Simulation summary

Task: estimate the rev-vdW-DF2//r2SCAN+rVV10 result for NH3 adsorbed on bare monoclinic HfO2(001) (coverage 0.95 per nm², intact) (remark: the surface is metastable, as it has a lower form).
Answer: electronic adsorption energy ΔE_ads, exothermic negative -1.45 eV

Task: estimate the optB88-vdW//rev-vdW-DF2 result for AlHI/RhAl(110) with mixed Al/Rh termination (remark: the same calculation in rev-vdW-DF2 missed its lab check; a bond is so stretched that an adsorbate may be little more than its pieces).
Answer: formation energy from bulk Al and gaseous HI -3.02 eV

Q: What does r2SCAN+rVV10 give for the reaction H* + H* → H2(g) (recombinative desorption) at the two atoms of one dimer (Si-H and Si-H) on hydrogen-passivated silicon (001) 2×1 surface with one buried Ge atom just under the reaction site (surface supercell of 2.36 nm²)?
A: The E_ZPE(TS) − E_ZPE(initial state) is -0.10 eV and the change in zero-point energy on reaction to the separated products is -0.16 eV.

Q: What does transition-state theory on r2SCAN+rVV10 give for one Cl2 molecule in low-density amorphous form of SiO2 (passing through a ring of 8 Si and 8 O at one periodic cell's bottleneck, centred 2.86 Å from the nearest atom of the undisturbed structure, closest contact 2.93 Å between Cl of the gas and O of the glass) (remark: not checked against measurements; the glass is a bond-switching model; uncertain by an order of magnitude or more; a real film may be far more permeable)?
A: The log₁₀ gas permeability in mol·m/(m²·s·Pa), that cell, dilute limit, 200 °C is -13.8, the log₁₀ gas permeability in mol·m/(m²·s·Pa), that cell, dilute limit, 400 °C is -14.1 and the log₁₀ gas permeability in mol·m/(m²·s·Pa), that cell, dilute limit, 900 °C is -14.3.

Task: estimate the PBEsol ΔSCF on r2SCAN+rVV10 geometries result for a surface Al atom (bonded to 5 O, and to O of the adsorbate; 2.0 Å below the adsorbate-free surface's top heavy atom) beside intact adsorbed butanal on amorphous Al2O3 with 7.2 OH per nm² (coverage 0.90 per nm²) (remark: one small patch, and a learned potential made the glass; the surface is metastable, as it has a lower form; its calibration, in a metal, may not carry over).
Answer: Al 2p3/2 BE (vs. E_vac of the adsorbate-free surface, one-point calibration to experiment) 79.54 eV

Task: estimate the r²SCAN result for an O atom (bonded to 2 In and 2 Zn; 3.19 Å from the defect) at an O vacancy holding two H (charge 0; as two H on metals; the missing O was bonded to 3 In and 1 Ga; nearest metals Ga at 1.9 Å, In at 2.3 Å, In at 2.3 Å, In at 2.4 Å and In at 3.5 Å) in amorphous In-Ga-Zn oxide (In:Ga:Zn = 5:1:3) (remark: such values missed their lab check; a learned potential made the glass).
Answer: ¹⁷O quadrupolar coupling constant C_Q -2.98 MHz and asymmetry parameter η of the electric field gradient tensor 0.15

Task: estimate the HSE result for the Cl adatom defect in free-standing monolayer MoSi2N4 (remark: such values missed their lab check).
Answer: (0/+1) defect level above the top of the valence band -0.16 eV, donor ionization energy (0/+1) 2.44 eV, ε(+1/0) − E_vac -5.96 eV, acceptor ionization energy (-1/0) 0.81 eV, (-1/0) defect level below the bottom of the conduction band 1.47 eV and ε(0/-1) − E_vac -4.98 eV

Q: What does scalar-relativistic r2SCAN give for an isolated pair of neutral Na and Ge atoms (lowest electronic state found, relative to the separate atoms) (remark: not checked against measurements)?
A: The E_int at R = 0.45 Å is 958.8 eV, the E_int at R = 0.5 Å is 706.9 eV, the E_int at R = 0.6 Å is 413.9 eV, the E_int at R = 0.7 Å is 251.8 eV, the E_int at R = 0.8 Å is 150.4 eV and the E_int at R = 0.9 Å is 90.72 eV.

Task: estimate the r2SCAN+rVV10 result for antipolar orthorhombic Pbca HfO2 with 1.56% uncompensated O vacancies on the O sites (Hf32O63 supercell in its lowest-energy orientation, clamped to the +2% biaxially strained (001) plane of the polar phase) (remark: not checked against measurements).
Answer: energy relative to the polar orthorhombic Pca2_1 film -25.5 meV per formula unit

Q: What does PBE0-D3(BJ)/SMD//B3LYP-D4 give for H2O + GeH2(OH)(SiH3) → GeH2(OH)2 + SiH4 (in water) (purely implicit solvation in pure water, undissociated molecules at 1 M) (remark: checked against only a few measurements)?
A: The Gibbs free energy change for the reaction at 25 °C is -22.3 kJ/mol.

Task: estimate the ωB97M-V//ωB97X-D3(BJ) result for the gas-phase dissociative electron attachment e⁻ + MoO2(NH2) → MoO(NH2)⁻ + O (remark: not checked against measurements).
Answer: 0 K thermochemical threshold energy 5.49 eV

Q: What does r²SCAN give for an O atom (bonded to 1 In and 3 Zn; 3.78 Å from the defect) at an O vacancy (charge 0; the missing O was bonded to 2 In and 2 Zn; nearest metals Zn at 1.5 Å, Zn at 1.9 Å, In at 1.9 Å, In at 2.4 Å and Ga at 3.5 Å) in a-InGaZnO4 model prepared by cooling at 270 K/ps (remark: not checked against measurements; a learned potential made the glass; with the core hole its sign may differ)?
A: The initial-state contribution to the O 1s binding energy shift from the average over O atoms in the defect-free film is -0.10 eV and the ΔE_B(O 1s, initial state) with respect to the same site in the defect-free cell is -0.23 eV.

Task: estimate the LAK on r2SCAN geometries result for a Ga atom (bonded to 4 O; 3.48 Å from the defect) at interstitial H (charge -1; as H on metal; nearest metals Ga at 1.6 Å, Ga at 2.4 Å, Ga at 2.9 Å, Ga at 3.0 Å and Zn at 3.1 Å) in amorphous GaZnO_x (Ga/Zn = 5/1) (remark: such values missed their lab check; a learned potential made the glass; usually not the lowest form at this charge).
Answer: ⁷¹Ga QCC (C_Q) 14.5 MHz

Task: estimate the LC-ωPBE-D3(BJ)/SMD//B3LYP-D4 result for the oxidative reaction between the HO2⁻ ion and the Ge–H bond of GeH(SiH3)F–H (model cluster for SiGe) in aqueous medium (3 additional explicit water molecules, 1 M etchant, stepwise oxidation) (remark: this method missed its lab check; the change with temperature is unreliable; ωB97M-V's barriers for Ge and SiGe are far above those from measured etch rates).
Answer: log10 of the Eyring rate constant per bond (s⁻¹) at 80 °C and 1 M etchant -8.9

Task: estimate the ωB97M-V//r2SCAN+rVV10 result for the ligand transfer F* + Hacac → acac* + HF, which hands acac to a top Zn atom (originally bonded to 4 F and 1 O) on (10-10) surface of fluorinated wurtzite-type ZnO, 11.9 F atoms/nm² (cell area 1.34 nm²) (remark: not checked against measurements; the surface is metastable, as it has a lower form).
Answer: adsorption energy before reaction (negative if bound) -1.24 eV, ΔE_rxn (separated reactants → separated products) -0.56 eV, energy change from the separated reactants to the products as adsorbed, desorption not included -0.70 eV, desorption energy of the volatile product 0.14 eV and energy change of reaction at infinite separation of reactants and products, using the lowest-energy form of the surface found -0.85 eV

Task: estimate the r2SCAN+rVV10 result for a shorted capacitor of wurtzite AlN (0001) between Rh(001) electrodes (8 cation planes thick, fcc Rh strained to fit the film, abrupt single-domain model, planes counted from the interface that the polarization points away from) (remark: not checked against measurements).
Answer: out-of-plane polar cation–anion displacement δ_z in cation plane 1 0.54 Å, out-of-plane polar cation–anion displacement δ_z in cation plane 2 0.59 Å, out-of-plane polar cation–anion displacement δ_z in cation plane 3 0.59 Å, out-of-plane polar cation–anion displacement δ_z in cation plane 4 0.59 Å, out-of-plane polar cation–anion displacement δ_z in cation plane 5 0.59 Å and out-of-plane polar cation–anion displacement δ_z in cation plane 6 0.59 Å

Task: estimate the ωB97M-V/C-PCM//B3LYP-D4 with no outer waters and a literature proton hydration energy result for the aqueous equilibrium [Hf(C6H4O2)(OH)2(H2O)2] ⇌ [Hf(C6H4O2)(OH)3(H2O)]⁻ + H⁺ (ligand, in any protonation state: catecholate) (remark: the same calculation in ωB97M-V/SMD missed its lab check).
Answer: acidity constant pK_a at 25 °C 2.5

Q: What does GGA-PBEsol give for the band of the scissor of NH2 bonded to Al (4 modes per cell) at the reacting site after the step N-H* + HfCl4 → N-HfCl3* + HCl on AlN(10-10), with one NH2 on each top Al and one H on each top N (0.9 nm² cell) (remark: the product may have lower forms)?
A: The intensity-weighted mean harmonic frequency is 1514 cm-1.

Q: What does rev-vdW-DF2 give for Al(CH3)3 adsorbed on Al/Ni-terminated NiAl(110) precovered with 7.5 CH3 per nm² (0.94 nm² cell) (remark: this method missed its lab check on clean surfaces)?
A: The adsorbate binding energy (negative = attractive) is -0.59 eV.

Task: estimate the r2SCAN+rVV10 result for an antimony dopant on a selenium site (Sb_Se) in wurtzite cadmium(II) selenide in P6_3mc, hexagonal (remark: the spin is unsure).
Answer: no. of unpaired electrons for defect charge +3 0.0, no. of unpaired electrons for defect charge +1 2, no. of unpaired electrons for defect charge 0 1, no. of unpaired electrons for defect charge -1 0.0 and local magnetic moment on the Sb atom in charge state +1, within its PAW sphere 0.45 μ_B

Q: What does B3LYP-D4/C-PCM give for the intermediate in the aqueous oxidation of the Si-Si bond of SiH2F-SiH3 (a cluster model of silicon) by H2O2 (3 further explicit waters, etchant at 1 mol/L, multistep oxidation; at this point: adduct)?
A: The Si–Si(leaving group) distance is 2.366 Å, the new Si–O bond length is 1.926 Å and the ∠(new ligand–central atom–leaving group) is 87 °.

Q: What does PBE0-D3(BJ) give for gaseous AlMeCl2(NH3)?
A: The Al-C bond distance, center to ligand is 1.943 Å, the Al-Cl bond distance, center to ligand is 2.137 Å, the Al-N bond distance, center to ligand is 2.021 Å, the partial charge on the central Al from IAO population analysis is 1.03 e and the QTAIM charge on the central Al is 2.40 e.

Q: What does r2SCAN+rVV10//rev-vdW-DF2 give for Ni(iPr-dad)2 adsorbed on Ni(111) (iPr-dad: 1,4-diisopropyl-1,4-diazabutadiene) (remark: the same calculation in rev-vdW-DF2 missed its lab check)?
A: The adsorbate binding energy (negative = attractive) is -2.86 eV and the formation energy ΔE_f with respect to solid nickel and gaseous CH4, NH3 and H2 is 15.02 eV.

Task: estimate the ωB97M-V/C-PCM//B3LYP-D4 result for the wet-chemical oxidation of SiGe by aqueous peracetic acid as modeled at the Ge-H bond of the Ge(SiH3)2F-H cluster (3 additional explicit water molecules, 1 M etchant, stepwise oxidation) (remark: this method missed its lab check).
Answer: free energy of the pre-reaction complex with respect to the isolated reactants at 25 °C 23.1 kJ/mol, ΔG of the adduct intermediate with respect to the separate reactants at 25 °C 26.2 kJ/mol and ΔG of the product complex vs. separated reactants (25 °C) -359.2 kJ/mol